DFT results

Nb3Al (triniobium aluminide) in Pm-3n, no. 223, Al lattice sites left vacant at random, 6.2 per 100 lattice sites, or 25% of the Al sites by PBEsol (remark: the lattice partly rebuilt itself on relaxing; not fully relaxed) -> minimum interatomic distance r_min for Al-Al pairs 4.12 angstrom, closest Al···Nb contact 2.67 angstrom, minimum interatomic distance r_min for Nb-Nb pairs 2.41 angstrom